r2SCAN+rVV10 predicts that the reaction O-Al(iBu)2* + NH3 → O-Al(iBu)(NH2)* + isobutane (co-reactant's ligand exchange; following O-H* + Al(iBu)3 → O-Al(iBu)2* + isobutane; the grafted Al is bonded to one O and one OH of the surface) on α-cristobalite SiO2(101) slab with 4.9 single Si–OH groups per square nanometer of surface (lateral cell size 1.63 nm²) has an E_HOMO (slab, vs. vacuum, before reaction) of -5.92 eV, an E_LUMO − E_vac of the slab before reaction of -1.65 eV and a change in outward dipole moment per cell from the initial surface to the transition state of 0.69 e Å.